Calculated properties

compound & system & theory & isotropic ¹³C hyperfine coupling a [MHz] & axial ¹³C hyperfine coupling b (A∥ = a + 2b) [MHz] & net spin on the atom (in its Voronoi cell) [electrons] \\
\hline
diamond (carbon) & Os$_{\mathrm{C}}$, charge -1, spin 1/2, about C3v symmetry, nucleus: C with 4 C at 1.52 to 1.55 Å, 4.03 Å from the atom with the most spin, mean of 3 alike & PBEsol on HSE06 geometries & 21.8 & 1.14 & 0.011 \\